Q: What does r2SCAN + T-matrix and Boltzmann transport give for the In_C defect in 4H-SiC (polytype 4H, site C_h, q = -1, carrier scattering excluded, direction-averaged) (remark: this method missed its lab check on dopants that give free carriers; the defect's scattering is probably a little low)?
A: The defect concentration for a 10% reduction in lattice thermal conductivity at 300 K is 1.3e+18 cm⁻³ and the defect concentration for a 50% reduction in lattice thermal conductivity at 300 K is 3.4e+19 cm⁻³.